DFT results

A sheet of ZrSSe (P3m1) (3 layers) was studied in PBE+D3(BJ), where its cleavage energy equals 0.46 J/m². A free-standing 2D crystal of SbBiSeTe2 (R3m) (layer count 3) was studied in PBE+D3(BJ), where its cleavage energy equals 0.45 J/m². A free-standing 2D crystal of rhombohedral graphite (C) (R-3m) (layer count 3) was studied in rev-vdW-DF2, where its cleavage energy equals 0.39 J/m². A free-standing 2D crystal of SnCuO2 (P4mm) (layer count 3) was studied in PBE+D3(BJ) (remark: doubtful), where its cleavage energy equals 0.48 J/m². A free-standing 2D crystal of ZrHfS4 (P2/m) (layer count 2) was studied in PBE+D3(BJ), where its cleavage energy equals 0.42 J/m². A free-standing 2D crystal of InTaPI (P3m1) (layer count 2) was studied in rev-vdW-DF2, where its cleavage energy equals 0.32 J/m². A free-standing 2D crystal of rhombohedral BiI3 (layer count 4) was studied in PBE+D3(BJ), where its cleavage energy equals 0.22 J/m². A free-standing 2D crystal of PtS2 (P-3m1) (layer count 3) was studied in SevenNet-0+D3(BJ) (machine-learned potential), where its cleavage energy equals 0.62 J/m².